Computed values

With r²SCAN+SOC, we obtain for free carriers (electrons) in columbite-type ZnV₂O₆ (remark: The electrons are so heavy that they may hop rather than move in bands, which the calculation assumes) a Seebeck coefficient S at T = 900 K and doping concentration 1e+18 cm⁻³ of -851 uV/K, a Seebeck coefficient S at T = 900 K and doping concentration 1e+19 cm⁻³ of -653 uV/K, a Seebeck coefficient S at T = 900 K and doping concentration 1e+20 cm⁻³ of -455 uV/K and a Seebeck coefficient S at T = 900 K and doping concentration 1e+21 cm⁻³ of -259 uV/K.
Calculations on tetragonal InTe [I4/mcm] with r²SCAN+SOC (remark: The undoped crystal's own electrons and holes change the coefficient by 10 μV/K or more up to 10¹⁹ per cm³ at 300 K, up to 10²⁰ at 600 K and up to 10²⁰ at 900 K, and the second set's often at heavier doping and lower temperature too. Those values, of which some even have their sign reversed, hang on the overlap, and on giving electrons and holes the same relaxation time. r2SCAN can close a real gap. HSE06 gives these bands a gap of 0.15 eV) yield an intrinsic electrical conductivity divided by the relaxation time at room temperature of 2.8 ×10¹⁸ per Ω m s, an intrinsic electrical conductivity divided by the relaxation time at 600 K of 5.7 ×10¹⁸ per Ω m s and an intrinsic electrical conductivity divided by the relaxation time at 900 K of 9.2 ×10¹⁸ per Ω m s.
Calculations on electrons in BaY2MgO5 [Immm] with r²SCAN+SOC yield a Seebeck coefficient S at T = 900 K and doping concentration 1e+18 cm⁻³ of -611 uV/K, a Seebeck coefficient S at T = 900 K and doping concentration 1e+19 cm⁻³ of -414 uV/K, a Seebeck coefficient S at T = 900 K and doping concentration 1e+20 cm⁻³ of -224 uV/K and a Seebeck coefficient S at T = 900 K and doping concentration 1e+21 cm⁻³ of -86 uV/K.
Calculations on AgAuSe4 [P2/c] (at 600 K) with r2SCAN yield a median group velocity v_g of the heat carriers in the direction of maximum thermal conductivity of 1.3 km/s and a τ_median of heat carriers along the axis of largest κ of 9.9 ps.